Within DFT (PBEsol), Tl₂MnSiSe₄ (I4̄2m) (remark: not the ground state) is found to have a lowest optical-branch frequency at the BZ center (negative for an imaginary mode) of 17.73 cm-1. Within DFT (PBEsol), Fe₄Pt₃Ni (P4/mmm) is found to have a lowest optical-branch frequency at the BZ center (negative for an imaginary mode) of 57.36 cm-1. Within r2SCAN meta-GGA, RbCo₃O₆ (C2/m) is found to have a lowest optical-branch frequency at the BZ center (negative for an imaginary mode) of 52.15 cm-1. Within EAM (force field), ZrAgAl (Cmcm) (remark: doubtful: it relaxed to a cell whose proportions differ from the given one's by over 8%) is found to have a lowest optical-branch frequency at the BZ center (negative for an imaginary mode) of 19.31 cm-1.